First-principles data

| formula | space group | case | functional | remark | maximum absolute site-resolved orbital moment m_orb [Bohr magnetons] |
|---|---|---|---|---|---|
| ScMn2 | Fd-3m | - | PBEsol+SOC | - | 0.005 |
| VPd3 | Pm-3m | +1.5% uniaxial strain parallel to [001] | r2SCAN+SOC | - | 0.023 |
| C10H10FeN4O10 | P-1 | at p = 4.5 GPa | rev-vdW-DF2+SOC | - | 0.156 |
| PrNi5 | P6/mmm | under biaxial strain of +1.6% in the (0001) plane | PBEsol+SOC | - | 1.220 |
| PbTi2HfO6 | Fm-3m | at 8 GPa | PBEsol+SOC | - | 0.148 |
| UMn2Ge2 | I4/mmm | under biaxial strain of +3.6% in the (001) plane | PBEsol+SOC | doubtful: the run may have ended in a false, metastable or unconverged electronic or spin state | 1.973 |
| Y3Fe2Au | P4/mmm | - | PBEsol+SOC | - | 0.067 |
| PuAl3 | Pm-3m | - | r2SCAN+SOC | not the ground state | 1.591 |
| double perovskite BaNdMn2O6 | - | - | LDA+U+SOC | doubtful: the run may have ended in a false, metastable or unconverged electronic or spin state | 2.821 |
| PdCo2PtIn2 | P3m1 | - | PBEsol+SOC | - | 0.094 |
| L12-ordered CoPt3 | - | - | r2SCAN+SOC | - | 0.082 |